1. orthorhombic HfVGa (Imma, No. 74): r²SCAN DOS at EF 0.58 per eV per atom
2. orthorhombic Ca3GaSi3 (Imm2, No. 44): r²SCAN DOS at EF 0.37 per eV per atom